HfCo2Ni2Ga3 [P-4m2] | TM (remark: doubtful: the cell and its end members may not have kept one structure) | mixing enthalpy with respect to P4/mmm HfCo4Ga3 and P4/mmm HfNi4Ga3 23.77 meV/atom